Calculated properties

formula	system	theory	remark	molecular desorption activation energy from the local Arrhenius slope at 250 °C [eV]	log10 of the prefactor of molecular desorption in s⁻¹ at 250 °C	log10 k_des (k_des in s⁻¹) for desorption of the intact molecule at 150 °C	log10 k_des (k_des in s⁻¹) for desorption of the intact molecule at 250 °C	log10 k_des (k_des in s⁻¹) for desorption of the intact molecule at 350 °C
non-crystalline HfO₂ with 6.7 surface OH groups per square nanometer	tetrakis(dimethylamido)hafnium adsorbed on a full inhibitor layer of imidazole (bound by imidazole + OH* → C3H3N2* + H2O; 3.3 per nm²), less one molecule per cell,, 1.19 nm² cell	transition-state theory on r2SCAN+rVV10	not checked against measurements; a better pose may have been missed; one patch of a glass that a learned potential made; with estimated vibrations	1.15	19.1	5.3	8.0	9.8